Simulation summary

r²SCAN+rVV10 run on Mn_4/ML-MoS₂ (ML = monolayer) (remark: this method missed its lab check; reactions weren't searched for, so a lower one may exist) finished: ΔE (surface-bond-breaking vs lowest-energy intact configuration) = -2.22 eV
r²SCAN+rVV10 run on 2-atom Mo cluster on bare Si0.5Ge0.5(100), with buckled dimers (p(2×2)) (remark: this method missed its lab check; reactions weren't searched for, so a lower one may exist) finished: ΔE (surface-bond-breaking vs lowest-energy intact configuration) = -0.73 eV
r²SCAN+rVV10 run on supported Mn cluster of 5 atoms on α-SiO₂(101) (cristobalite) with 4.9 single SiOH/nm² (remark: this method missed its lab check; reactions weren't searched for, so a lower one may exist) finished: ΔE (surface-bond-breaking vs lowest-energy intact configuration) = -1.83 eV
r²SCAN+rVV10 run on 4-atom Pt cluster on TiN(111) capped by 1 ML NH occupying the N sites of the following layer (remark: an idealized termination; this method missed its lab check; reactions weren't searched for, so a lower one may exist) finished: ΔE (surface-bond-breaking vs lowest-energy intact configuration) = -1.04 eV
r²SCAN+rVV10 run on supported Rh_5 cluster on bare TiC(100) (remark: this method missed its lab check; reactions weren't searched for, so a lower one may exist) finished: ΔE (surface-bond-breaking vs lowest-energy intact configuration) = -0.09 eV
r²SCAN+rVV10 run on Cu_3 adsorbed on Si(100)-(2×1) with every dimer terminated as OH–Si–Si–H and all OH ends on the same side of the row (remark: this method missed its lab check; reactions weren't searched for, so a lower one may exist) finished: ΔE (surface-bond-breaking vs lowest-energy intact configuration) = -0.35 eV
DFT (PBEsol) run on 2-atom W cluster on bare β-Mo₂N(001) (remark: the same calculation in r2SCAN+rVV10 missed its lab check; reactions weren't searched for, so a lower one may exist) finished: ΔE (surface-bond-breaking vs lowest-energy intact configuration) = -1.43 eV
r²SCAN+rVV10 run on 6-atom tantalum cluster on the (111) surface of aluminum (remark: this method missed its lab check; reactions weren't searched for, so a lower one may exist) finished: ΔE (surface-bond-breaking vs lowest-energy intact configuration) = -5.91 eV